Computed values

With PET-OMAD-S (machine-learned potential), we obtain for LaAgMg<sub>5</sub> (space group P4/mmm) an incompressibility of 39 GPa. Calculations on MgNiO<sub>2</sub> (space group Pmmm) (-4.5% uniaxial strain along [001], other dimensions held) with DFT (r2SCAN) yield an ω<sub>max</sub>(Γ) of the simulation cell of 650.3 cm⁻¹, a largest local spin magnetic moment μ<sub>spin</sub> of 1.555 μB, an elastic strain energy of 25.17 meV atom⁻¹ and a uniaxial stress (tension positive) of -21.61 GPa. Calculations on KSeO<sub>2</sub>Br (space group P2<sub>1</sub>/m) with DFT-PBEsol (remark: doubtful) yield a m<sub>e</sub>* of 0.50 mₑ. Calculations on Ba<sub>2</sub>OS (space group R-3m) with hybrid DFT (HSE06) yield a calculated direct band gap of 3.228 eV.